First-principles data

With r2SCAN, we obtain for monoclinic Ca3YPu2N6 [C2/m] a first-neighbor distance r(Pu–N) of 2.25 angstrom, a first-neighbor distance r(Y–N) of 2.41 angstrom and a first-neighbor distance r(Ca–N) of 2.51 angstrom. With r2SCAN, we obtain for orthorhombic RhZn5 [Cmmm] a DOS at the Fermi level of 0.28 per eV per atom. Calculations on orthorhombic Y3Au2In2 [Cmmm] with r2SCAN yield a cell volume per atom of 24.4 Å³ per atom. With r2SCAN+rVV10, we obtain for monoclinic Ga2Te2BrCl [Cm] a Ga 4s orbital occupancy per atom of 1.1, a mean energy of the filled gallium 4s states measured from the valence band edge of -6.60 eV, a Ga 4p orbital occupancy per atom of 1.7, a Te 5s orbital occupancy per atom of 1.7, a mean energy of the filled tellurium 5s states measured from the valence band edge of -10.25 eV and a Te 5p orbital occupancy per atom of 4.1. Calculations on orthorhombic Ca2CoPdO5 [Cmc2_1] with r2SCAN+U yield a mean Bader effective charge QB of Ca of 1.58 e, a mean Bader effective charge QB of Co of 1.31 e, a mean Bader effective charge QB of Pd of 1.38 e and a mean Bader effective charge QB of O of -1.17 e. Calculations on LBO (lithium triborate) with r2SCAN yield a conduction-band density-of-states effective mass of 0.87 m₀, a NC (300 K) of 2e+19 cm⁻³, a splitting between the lowest and second-lowest conduction bands of 0.57 eV, a mh* of 5.2 m₀, a hole density-of-states effective mass of 5.6 m₀ and a valence-band effective DOS at 300 K of 3.4e+20 cm⁻³. Calculations on hexagonal ZrN (zirconium nitride) [P6_3/mmc] with r2SCAN yield an absorption cross section per unit volume of a small sphere in water from 400 to 700 nm of 20 μm²/μm³ and an absorption cross section per unit volume of a small sphere in water from 700 to 1350 nm of 6.3 μm²/μm³. With r2SCAN, we obtain for Sc3PS2 [P-3m1] a cell volume per atom of 18.1 Å³ per atom. With r2SCAN+rVV10 shifted to the HSE06 gap, we obtain for Ag2TcI6 [R-3] a RI (long-wavelength limit) of 2.84, an electronic part of the relative permittivity (εel) of 8.06, an optical constant n at 589 nm of 2.58, a double refraction at long wavelengths of 0.131, a Δn at 589 nm of 0.484 and a direct absorption edge (α = 1 μm⁻¹) of 1.39 eV. Calculations on AuPuBr4 [C2/c] with r2SCAN+rVV10 shifted to the HSE06 gap yield a RI at 589 nm (27° from the c axis) of 1.88, an index of refraction at 589 nm along a principal axis tilted 22° from b of 1.90 and a refractive index at 589 nm for light polarized at 13° to a of 2.10. With r2SCAN, we obtain for hexagonal Ag2P3O9 [P6_3/mcm] a worst-axis resistivity scaling figure of merit ρ0 × λ of 200 ×10⁻¹⁶ Ω m² and a transport spin polarization Pt of -100 %. With r2SCAN+rVV10, we obtain for tetragonal Cs2RbNbTe4 [I-42m] a Bader volume averaged over Cs sites of 41.1 Å³, a Bader volume averaged over Rb sites of 31.9 Å³, a Bader volume averaged over Nb sites of 18.6 Å³ and a Bader volume averaged over Te sites of 56.9 Å³.